First-principles data

We ran r2SCAN meta-GGA on MgH4O2I2 (C2/m) and found that its cell parameter a is 10.07 Å, its b-axis lattice constant is 9.042 Å, its lattice constant c is 4.234 Å, its ρ is 2.971 g/cm3, its average nearest-neighbor distance is 1.447 Å and its angle between the a and c axes of the conventional cell is 114.4 °.